DFT results

Within r2SCAN+rVV10, C13H10N4O4 (space group P-1) is found to have a mean Bader charge on carbon atoms of 0.20 e, a mean Bader charge on hydrogen atoms of 0.15 e, a mean Bader charge on oxygen atoms of -0.51 e and a mean Bader charge on nitrogen atoms of -0.51 e.